formula; space group; system; method; remark; result
TaW2; Fd-3m, cubic; in the TaV2 lattice; r2SCAN; -; "e-ph coupling constant 1.032; conduction-electron mean free path at 300 K 2.166 nm"
ordered AlP0.5As0.5; R-3m, rhombohedral; -; LDA; -; heat of formation -0.33 eV atom⁻¹
CaPtPb2O6; Cmmm, orthorhombic; ε_[100] = +4.5%, uniaxial; HSE06; doubtful: the average over energy may be far from the value at the Fermi level itself, and can even change the other way; electronic DOS in a window of about ±0.2 eV centered on the Fermi energy 0.074 states/eV per atom
In2SSe2; I41md, tetragonal; -; PET-OMat-S (machine-learned potential); -; B_0 19 GPa
rutile VO2; P42/mnm, tetragonal; biaxial ε_∥ = +1.5%, (110) plane; HSE06; doubtful: the result may have an error that comes from the set-up or the analysis; min. optical phonon freq. at Γ (imag. as negative) -249.1 cm-1
CsRb2AsF6; R3, rhombohedral; -; r2SCAN; doubtful: two programs disagree under PBEsol; CBM effective mass 5.72 m_e
Pd2RhIn3; P-3m1, trigonal; -; HSE06; -; electronic DOS in a window of about ±0.2 eV centered on the Fermi energy 0.421 states/eV per atom
Ba3Mg3AsP2H3; R3, rhombohedral; -; MACE-MPA-0 (machine-learned potential); -; cell volume per atom 21.6 Å³/atom
CaMg3H4As4; P2; -; PBEsol; -; mean first-shell distance ⟨R⟩ for the As site 1.554 angstrom
B2NP; P3m1, trigonal; -; r2SCAN; -; "min. optical phonon freq. at Γ (imag. as negative) 286.6 cm-1; isotropic average of the lattice thermal conductivity tensor at 300 K 37.54 W m⁻¹ K⁻¹; phonon thermal conductivity perpendicular to the c-axis at 300 K 32.60 W m⁻¹ K⁻¹; κ_L,c(300 K) 47.41 W m⁻¹ K⁻¹; directionally averaged lattice thermal conductivity at 300 K without isotope scattering 38.83 W m⁻¹ K⁻¹"
V5Pt3; P-4m2, tetragonal; -; HSE06; -; heat of formation -0.51 eV atom⁻¹
CdZn5S4Se2; P3m1, trigonal; -; Stillinger-Weber (force field); -; cell volume per atom 21.6 Å³/atom
InGa2B2Bi5; R3m, rhombohedral; -; optB88-vdW; -; electronic DOS in a window of about ±0.2 eV centered on the Fermi energy 0.190 states/eV per atom
Ti4InGeC2; P-6m2, hexagonal; -; r2SCAN; -; "crystallographic density D_x 5.908 g/cc; mean nearest-neighbour (NN) spacing 2.308 angstrom; lattice parameter a 3.111 angstrom; length of lattice vector c 13.52 angstrom; average of the 12 shortest interatomic distances from the Ge site 2.929 angstrom"
Na3CdF6; R3, rhombohedral; -; r2SCAN; -; heat of formation -2.47 eV atom⁻¹
ZnIn3AsTe4; P1, triclinic; in the ZnIn3AsSe4 lattice; PBEsol; -; min. optical phonon freq. at Γ (imag. as negative) 51.85 cm-1